lanthanum-doped Hf$_{0.5}$Zr$_{0.5}$O$_{2}$ in the polar Pca2_1 phase, La on 6.25% of cation sites with compensating V_O on 1.56% of O sites, (111) film, -3% biaxial strain, Hf$_{15}$Zr$_{15}$La$_{2}$O$_{63}$ SQS cell, homogeneous polarization switching via the tetragonal phase | r²SCAN+rVV10 (remark: not checked against measurements; the tetragonal structure is distorted; the reversed state isn't stable) | kinetic barrier to reach the tetragonal polymorph 12.9 meV per formula unit
polar orthorhombic (Pca21) Hf0.5Zr0.5O2 with Zn on 9.38% of the cation sites and compensating vacancies on 4.69% of the O sites, stress-free, one quasi-random Zr15Hf14Zn3O61 cell, uniform polarization reversal through the tetragonal structure | HSE06 on r²SCAN+rVV10 geometries (remark: not checked against measurements; the reversed state isn't stable) | kinetic barrier to reach the tetragonal polymorph 9.6 meV per formula unit
lutetium-doped Hf$_{0.5}$Zr$_{0.5}$O$_{2}$ in the polar Pca2_1 phase, Lu on 18.8% of cation sites with compensating V_O on 4.69% of O sites, unstressed, one Hf$_{13}$Zr$_{13}$Lu$_{6}$O$_{61}$ SQS, uniform polarization inversion, polar → tetragonal → reversed polar | r²SCAN+rVV10 (remark: not checked against measurements; the polar phase is strongly distorted; the tetragonal structure is distorted; the reversed state isn't stable) | kinetic barrier to reach the tetragonal polymorph 14.9 meV per formula unit
cadmium-doped Hf$_{0.5}$Zr$_{0.5}$O$_{2}$ in the polar Pca2_1 phase, Cd on 9.38% of cation sites with compensating V_O on 4.69% of O sites, unstressed, one Zr$_{15}$Hf$_{14}$Cd$_{3}$O$_{61}$ SQS, uniform polarization inversion, polar → tetragonal → reversed polar | HSE06 on r²SCAN+rVV10 geometries (remark: not checked against measurements; the polar phase is strongly distorted; a more distorted form of the stress-free polar phase is lower; the tetragonal structure is distorted; the reversed state isn't stable) | kinetic barrier to reach the tetragonal polymorph 8.7 meV per formula unit
neodymium-doped HfO$_{2}$ in the polar Pca2_1 phase, Nd on 18.8% of cation sites with compensating V_O on 4.69% of O sites, unstressed, one Hf$_{26}$Nd$_{6}$O$_{61}$ SQS, uniform polarization inversion, polar → tetragonal → reversed polar | r²SCAN+rVV10 (remark: not checked against measurements; the polar phase is strongly distorted; the tetragonal structure is distorted; the reversed state isn't stable) | kinetic barrier to reach the tetragonal polymorph 34.9 meV per formula unit
polar orthorhombic (Pca21) ZrO2 with Y on 12.5% of the cation sites, Ti on 6.25% of the cation sites and compensating vacancies on 3.12% of the O sites, stress-free, one quasi-random Zr26Y4Ti2O62 cell, uniform polarization reversal through the tetragonal structure | HSE06 on r²SCAN+rVV10 geometries (remark: not checked against measurements; the polar phase is strongly distorted; the tetragonal structure is distorted; the reversed state isn't stable) | kinetic barrier to reach the tetragonal polymorph 24.0 meV per formula unit
barium-doped ZrO$_{2}$ in the polar Pca2_1 phase, Ba on 3.12% of cation sites with compensating V_O on 1.56% of O sites, (111) film, -2% biaxial strain, Zr$_{31}$BaO$_{63}$ SQS cell, homogeneous polarization switching via the tetragonal phase | r²SCAN+rVV10 (remark: not checked against measurements; the tetragonal structure is distorted; the reversed state isn't stable) | kinetic barrier to reach the tetragonal polymorph 41.7 meV per formula unit
aluminum-doped ZrO$_{2}$ in the polar Pca2_1 phase, Al on 12.5% of cation sites with compensating V_O on 3.12% of O sites, unstressed, one Zr$_{28}$Al$_{4}$O$_{62}$ SQS, uniform polarization inversion, polar → tetragonal → reversed polar | HSE06 on r²SCAN+rVV10 geometries (remark: not checked against measurements; the polar phase is strongly distorted; the reversed state isn't stable) | kinetic barrier to reach the tetragonal polymorph 8.8 meV per formula unit